Simulation summary

Q: What does PBEsol give for Ag1 Cu1 Ni12 Zn2 [Cmmm, #65] ((001) plane strained biaxially by -1.5%)?
A: The magnetization M is 0.30 μ_B/atom.

Q: What does HSE06 give for Ag1 Cl6 Mo1 [R-3, #148] (uniaxial [1-100] strain of +2%, laterally clamped)?
A: The magnetization M is 0.12 μ_B/atom.

Q: What does rSCAN give for Mn3 O6 W1 [R-3, #148] (-1% strain applied along the [11-20] axis) (remark: not the ground state)?
A: The magnetization M is 1.50 μ_B/atom.

Q: What does r2SCAN give for CrPb [P21]?
A: The magnetization M is 0.00 μ_B/atom.

Q: What does r2SCAN give for U4Te3O4 [I4/mmm] (+1.5% uniaxial strain along [001])?
A: The magnetization M is 0.91 μ_B/atom.

Q: What does r2SCAN give for HfZrTi2V2Ru2 [P-4m2] (remark: not the ground state)?
A: The magnetization M is 0.69 μ_B/atom.

Task: estimate the r2SCAN result for FeCo2Ni [P4/mmm].
Answer: magnetization M 1.77 μ_B/atom

Q: What does r2SCAN50 give for NaHoO2 [R-3m]?
A: The magnetization M is 1.00 μ_B/atom.

Q: What does PBEsol give for Co2 Ni1 Sn2 [Pmma, #51]?
A: The magnetization M is 0.13 μ_B/atom.

Q: What does r2SCAN give for Co5 Cu1 Pt1 [I4mm, #107] (cell parameters taken from Co5NiCu)?
A: The magnetization M is 1.35 μ_B/atom.

Task: estimate the TPSS result for As1 Mn2 P1 Pt10 [I4/mmm, #139] (opposite spins on successive (101) layers).
Answer: magnetization M 0.00 μ_B/atom

Q: What does LDA give for KRuBi2O6 [R3] (-3.6% biaxial strain in the (0001) plane)?
A: The magnetization M is 0.05 μ_B/atom.

Task: estimate the PBEsol result for Nb1 Ru2 Ti2 V2 Zr1 [P-4m2, #115].
Answer: magnetization M 0.00 μ_B/atom

Q: What does HSE06 give for Fe2 Ir4 Pt3 [C2/m, #12] (cell parameters taken from Fe2Ir4Ni3)?
A: The magnetization M is 0.87 μ_B/atom.

Q: What does r2SCAN give for Al1 Co5 Cu1 [I4mm, #107] (+1.6% (001) biaxial strain, out-of-plane dimension fixed)?
A: The magnetization M is 1.18 μ_B/atom.

Q: What does HSE06 give for manganese perrhenate [P-3m1, #164] ((0001) plane strained biaxially by +0.5%) (remark: not the ground state)?
A: The magnetization M is 0.45 μ_B/atom.

Q: What does LDA (VWN) give for Fe2 Pd1 Te4 [C2/m, #12] (UUDD spin arrangement)?
A: The magnetization M is 0.00 μ_B/atom.

Q: What does r2SCAN+SOC give for half-Heusler MnPtSn [F-43m]?
A: The magnetization M is 1.29 μ_B/atom.
In experiments on it, the saturation moment per atom is 1.17 μB (ground state).

Q: What does HISS give for Fe1 Ni4 Pd2 Pt1 [Pmmm, #47]?
A: The magnetization M is 0.96 μ_B/atom.

Q: What does r2SCAN give for Ag2 Mn1 O6 Se1 [R3, #146]?
A: The magnetization M is 0.30 μ_B/atom.

Q: What does r2SCAN give for Mn2CoPd3 [Cmmm] (on the lattice of Mn2CoNi3)?
A: The magnetization M is 1.67 μ_B/atom.

Q: What does HSEsol give for Ba3 Cl2 O5 Tb2 [I4/mmm, #139] ((110) plane strained biaxially by +1.2%)?
A: The magnetization M is 1.00 μ_B/atom.

Q: What does LDA give for Co6 Ge1 V1 [P4/mmm, #123] ((001) plane strained biaxially by -1%)?
A: The magnetization M is 0.43 μ_B/atom.

Task: estimate the PBEsol result for Cr2 Nb1 O8 Ti1 [C222, #21] (P = 4.5 GPa).
Answer: magnetization M 0.42 μ_B/atom